DFT results

ditantalum nitride (Ta2N) (space group #162), germanium on the nitrogen site, most stable of the symmetry-inequivalent sites, chemical-potential limits from the pure elements or the onset of spontaneous vacancies, other compounds neglected by PBEsol on r²SCAN geometries (remark: not checked against measurements) => Ge impurity formation energy in the Ta-rich limit, referenced to bulk Ge 3.08 eV, Ge impurity formation energy in the N-rich limit, referenced to bulk Ge 6.26 eV
additional cobalt atom in the amorphous La2Hf2O7 matrix, defect charge 0, energetically preferred site of each cell, arithmetic mean over cells by PBEsol on r²SCAN geometries (remark: not checked against measurements; a learned potential made the glass; the glass settled further in some cells) => solution energy with respect to elemental bulk Co 2.23 eV, solution energy referenced to the isolated Co atom -3.59 eV
Ru2Al3 (space group I4/mmm), Li on Ru's site, rich limits set by the pure elements or spontaneous vacancies, ignoring other compounds by r2SCAN (remark: not checked against measurements) => Li impurity formation energy in the Ru-rich limit, referenced to bulk Li 1.59 eV, Li impurity formation energy in the Al-rich limit, referenced to bulk Li -0.33 eV
trimolybdenum silicide (Mo3Si) (space group #223), titanium on the silicon site by PBEsol on r²SCAN geometries (remark: not checked against measurements) => heat of solution of titanium (references: bulk Ti and bulk Si) 1.42 eV
ruthenium aluminide (RuAl) (space group #221), rhenium on the aluminum site by PBEsol on r²SCAN geometries (remark: not checked against measurements) => heat of solution of rhenium (references: bulk Re and bulk Al) 1.00 eV
an extra Co atom in amorphous Ta2O5, charge 0, mean over cells' lowest sites by r²SCAN+rVV10 on r²SCAN geometries (remark: not checked against measurements; a learned potential made the glass; charge or spin leaves the guest in some cells; an electronic state is unsure) => solution energy with respect to elemental bulk Co 1.72 eV, solution energy referenced to the isolated Co atom -3.18 eV
additional hafnium atom in the amorphous Si3N4 matrix, q = +3 e, Fermi level in mid-gap, arithmetic mean over the global-minimum sites of the cells by r2SCAN (remark: not checked against measurements; a learned potential made the glass; the guest binds to a flaw of the glass in some cells; charge or spin leaves the guest in some cells) => solution energy with respect to elemental bulk Hf 1.81 eV, solution energy referenced to the isolated Hf atom -4.55 eV
an extra W atom in amorphous Si4O5N2, charge +1, Fermi level at mid-gap, mean over cells' lowest sites by HSE06 on r²SCAN geometries (remark: not checked against measurements; a learned potential made the glass) => solution energy referenced to the isolated W atom -3.14 eV
nickel disilicide (NiSi2) (space group #225), copper on the nickel site, Δμi ≤ 0 and vacancy E_f ≥ 0 as the only bounds on the rich limits, no limits from other compounds by r2SCAN (remark: not checked against measurements) => Cu impurity formation energy in the Ni-rich limit, referenced to bulk Cu 1.32 eV, Cu impurity formation energy in the Si-rich limit, referenced to bulk Cu 0.99 eV
niobium disilicide (NbSi2) (space group #180), V_Si–C complex, C adjacent to 3 Si, counting the cost of creating the vacancy, diamond as C source, pure Si as sink for the removed atom by RPBE on rescaled r²SCAN geometries (remark: not checked against measurements) => heat of solution without zero-point correction 3.39 eV
MoSi2 (space group I4/mmm), Be on Mo's site, rich limits set by the pure elements or spontaneous vacancies, ignoring other compounds by r2SCAN (remark: not checked against measurements; may not be converged with the cell's size) => Be impurity formation energy in the Mo-rich limit, referenced to bulk Be 4.19 eV, Be impurity formation energy in the Si-rich limit, referenced to bulk Be 2.78 eV
ditungsten nitride (W2N) (space group #141), nickel on the tungsten site by optB86b-vdW on r²SCAN geometries (remark: not checked against measurements; the host's order may not be its lowest) => heat of solution of nickel (references: bulk Ni and bulk W) 0.14 eV
extra bismuth atom in porous organosilicate glass (SiCOH) with a 2:3 methyl-to-Si ratio, q = +1 e, Fermi level in mid-gap, arithmetic mean over the global-minimum sites of the cells by PBEsol on r²SCAN geometries (remark: not checked against measurements; the glass is a bond-switching model) => solution energy with respect to elemental bulk Bi 3.03 eV, solution energy referenced to the isolated Bi atom 0.13 eV
dititanium nitride (Ti2N) (space group #136), chlorine at an interstitial site, lowest-energy site, Cl referenced to HCl with H2 as by-product by r²SCAN+rVV10 on rescaled r²SCAN geometries (remark: not checked against measurements; the lowest interstitial has a host atom off its site, which may take a high barrier to reach; in the undisturbed crystal it would dissolve less, bind to vacancies more strongly and perhaps move faster) => heat of solution without zero-point correction 2.34 eV, ZPE-corrected solution energy (ZPE from r2SCAN) 2.37 eV
NbC (space group Fm-3m), Mg on Nb's site, rich limits set by the pure elements or spontaneous vacancies, ignoring other compounds by optB86b-vdW on r²SCAN geometries (remark: not checked against measurements) => Mg impurity formation energy in the Nb-rich limit, referenced to bulk Mg 0.65 eV, Mg impurity formation energy in the C-rich limit, referenced to bulk Mg 0.53 eV
niobium trialuminide (NbAl3) (space group #139), V_Nb–S complex, Nb vacancy creation plus S insertion beside 8 Al, chemical potentials set by S2 gas and pure niobium by RPBE on rescaled r²SCAN geometries (remark: not checked against measurements) => heat of solution without zero-point correction 1.67 eV, ZPE-corrected solution energy (ZPE from r2SCAN) 1.70 eV
additional tungsten atom in the amorphous HfAl2O5 matrix, q = +5 e, Fermi level in mid-gap, arithmetic mean over the global-minimum sites of the cells by DD-PBE0 on r²SCAN geometries (remark: not checked against measurements; a learned potential made the glass) => solution energy referenced to the isolated W atom -5.67 eV
additional iron atom in the amorphous Al2O3 matrix, defect charge 0, energetically preferred site of each cell, arithmetic mean over cells by r2SCAN (remark: not checked against measurements; a learned potential made the glass) => solution energy with respect to elemental bulk Fe 3.37 eV, solution energy referenced to the isolated Fe atom -1.26 eV
TaTiN2 (space group #141), palladium on the tantalum site, ordered phase of the alloy by r2SCAN (remark: not checked against measurements) => heat of solution of palladium (references: bulk Pd and bulk Ta) 3.08 eV
cobalt disilicide (CoSi2) (space group #225), iridium on the cobalt site by optB86b-vdW on r²SCAN geometries (remark: not checked against measurements) => heat of solution of iridium (references: bulk Ir and bulk Co) 0.21 eV
Mo3Al (space group Pm-3n), interstitial P, most stable site, P next to 3 Mo and 2 Al, host Mo displaced off the lattice sites, P taken from PH3 with release of H2 by r2SCAN (remark: not checked against measurements) => heat of solution without zero-point correction 4.34 eV, zero-point-corrected energy of solution ΔE_sol 4.17 eV
HfC (space group Fm-3m), interstitial In by PBEsol on r²SCAN geometries (remark: not checked against measurements; it pushes an atom of C off its site) => In defect formation energy (reference: elemental bulk In) 9.44 eV
AlTa2C (space group #194), beryllium at an interstitial site by r2SCAN (remark: not checked against measurements) => Be defect formation energy (reference: elemental bulk Be) 0.86 eV
non-crystalline WO3, one Ar atom, most stable site in a single supercell, center 3.2 Å from the nearest unperturbed host atom, shortest guest–host distance d(Ar–O) = 3.26 Å by rev-vdW-DF2 on r²SCAN+rVV10 geometries (remark: not checked against measurements; a learned potential made the glass; bonds of the glass change; its cells are open ones, with large voids; counted from a lower form of the glass) => incorporation energy relative to the isolated gas species (negative if bound) -0.21 eV
additional beryllium atom in the amorphous W36Si14N50 matrix, starting positions at the largest voids, after relaxation, mean over sites by r2SCAN (remark: not checked against measurements; a learned potential made the glass) => solution energy with respect to elemental bulk Be -0.89 eV
V2N (space group P-31m), Si on N's site, the lowest of the inequivalent sites, rich limits set by the pure elements or spontaneous vacancies, ignoring other compounds by optB86b-vdW on r²SCAN geometries (remark: not checked against measurements) => Si impurity formation energy in the V-rich limit, referenced to bulk Si 2.36 eV, Si impurity formation energy in the N-rich limit, referenced to bulk Si 5.65 eV
rhodium silicide (RhSi) (space group #62), chromium at an interstitial site by PBEsol on r²SCAN geometries (remark: not checked against measurements) => Cr defect formation energy (reference: elemental bulk Cr) 3.47 eV
single Ag impurity atom in H-free SiOC glass with 9% C, defect charge 0, energetically preferred site of each cell, arithmetic mean over cells by r²SCAN+rVV10 on r²SCAN geometries (remark: not checked against measurements; the glass is a bond-switching model) => solution energy with respect to elemental bulk Ag 2.52 eV, solution energy referenced to the isolated Ag atom -0.65 eV
additional molybdenum atom in the amorphous MgAl2O4 matrix, q = +4 e, Fermi level in mid-gap, arithmetic mean over the global-minimum sites of the cells by r2SCAN (remark: not checked against measurements; a learned potential made the glass) => solution energy with respect to elemental bulk Mo 3.67 eV, solution energy referenced to the isolated Mo atom -1.95 eV
iridium oxide (IrO2) (space group #136), magnesium on the iridium site by PBEsol on r²SCAN geometries (remark: not checked against measurements) => heat of solution of magnesium (references: bulk Mg and bulk Ir) -3.93 eV
tantalum carbide (TaC) (space group #225), cadmium on the tantalum site, Δμi ≤ 0 and vacancy E_f ≥ 0 as the only bounds on the rich limits, no limits from other compounds by RPBE on r²SCAN geometries (remark: not checked against measurements) => Cd impurity formation energy in the Ta-rich limit, referenced to bulk Cd 4.36 eV, Cd impurity formation energy in the C-rich limit, referenced to bulk Cd 3.95 eV
RuTi (space group Pm-3m), Ir on Ti's site by RPBE on r²SCAN geometries (remark: not checked against measurements) => heat of solution of iridium (references: bulk Ir and bulk Ti) 2.41 eV